Ge2Te3 [P-31m] was studied in r2SCAN+U+rVV10, where its bulk modulus equals 32 GPa.
ordered CuGaSe1.5S0.5 [C2] was studied in r2SCAN's bands fitted to HSE06's (with spin-orbit coupling), where its electronic band gap used (HSE06 hybrid functional, spin-orbit effects included) equals 1.52 eV.
Within r2SCAN, Ho4Mn3RuSi4 [P-4m2] is found to have an atomic volume of 18.7 Å3/atom.
Within phonons alone in r2SCAN, at 300 K, Ba3Pd4As4 [C2/m] is found to have an electron MFP at 300 K (r²SCAN, incl. SOC correction if any) of 2.8 nm and a resistivity due to electron-phonon scattering at 300 K of 99.69 uOhm cm.
CuAsTe [Pnma] was studied in r2SCAN, where its bulk modulus equals 60 GPa.
the (0001) δ-WN surface was studied in r2SCAN, where its work function equals 5.97 eV. Experiment gives WN (phase not stated) a work function of 5 eV.
Within the Boltzmann equation for a metal (r2SCAN, scaled by Ziman's formula, with PBEsol's spin-orbit correction), SnY2Te [R-3m] is found to have a r2SCAN Ziman electron-phonon resistivity at 77 K, SOC-corrected where applicable of 6.01 uOhm cm.
Within r2SCAN+rVV10 with the gap of HSE06, with independent particles, Bi8Cs2Se13 [P21/m] is found to have a film k at 193 nm of 1.34 and an index of refraction of the film at 193 nm of 0.97.
Within r2SCAN, the (110) surface of Cu8As [I4/mmm] is found to have a γ_surf of 1.31 J/m2.
the (121) Sr4N2Cl5 surface [Immm] was studied in r2SCAN+rVV10, where its γ_surf equals 0.41 J/m2.
ordered Cd0.8Zn0.2Te [I-4] was studied in HSE06, where its computed bandgap energy equals 1.62 eV. As measured, Cd0.8Zn0.2Te (alloy, F-43m) has an optical gap of 1.57 eV (300 K, transmission cut-on energy, optical transmission).
InIr2O6 [P21/m] was studied in HSE06, where its computed minimum direct band gap equals 0.63 eV.